DFT results

intermetallic Y4Ir3 (space group No. 220) was studied in r2SCAN meta-GGA, where its volume equals 22.4 Å3/atom. Within r2SCAN meta-GGA, the (001) surface of Th4N5H (space group P2/m) is found to have an ionisation energy of 3.50 eV. Within HSE06 hybrid DFT, CaLa2O3(CO3) (space group No. 189) is found to have a theoretical Eg^dir of 5.48 eV. Sc5Te4Se4 (space group No. 160) was studied in r2SCAN+rVV10, where its volume equals 26.8 Å3/atom. Within r2SCAN, averaged at 300 K, over all directions, ZnBeO2 (zinc beryllium oxide) (space group No. 122) is found to have an average effective mass of holes of 1.96 m0. Within r2SCAN meta-GGA, NaTaNb12O33 (sodium tantalum niobium oxide) (space group No. 38) is found to have a shear modulus G of 36 GPa and an elastic modulus (E) of 92 GPa. LaZr3N5 (space group P2/m) was studied in r2SCAN meta-GGA, where its ΔEf equals -1.68 eV/atom. Within r2SCAN meta-GGA, Ba12TiO8(O2)6 (space group No. 81) is found to have a ΔEf of -2.35 eV/atom. Co5Rh6Ge (space group P-3m1) was studied in r2SCAN meta-GGA, where its volume equals 12.8 Å3/atom. MgZnSnO4 (magnesium zinc tin oxide) (space group No. 91) was studied in HSE06 hybrid DFT, where its theoretical E_gap equals 4.03 eV. Within r2SCAN+U, Mo3O8 (molybdenum oxide) (space group No. 11) is found to have a density of 4.51 g/cm^3 and an energy relative to competing phases of 45 meV per atom. Within r2SCAN meta-GGA, Sc4C2SbHF (space group No. 186) is found to have a shear modulus G of 70 GPa and an elastic modulus (E) of 174 GPa.